Calculated properties

Calculations on TaBaP2 [No. 166] with PET-MAD-S 1.6 (machine-learned potential) yield a wavenumber of the lowest-lying optical phonon at the Brillouin zone centre (negative if imaginary) of 85.08 cm^-1.
Calculations on TiMnPdCd [Pmmm] with PET-OMat-S (machine-learned potential) (remark: doubtful: it relaxed to a cell whose proportions differ from the given one's by over 8%) yield a wavenumber of the lowest-lying optical phonon at the Brillouin zone centre (negative if imaginary) of 71.15 cm^-1.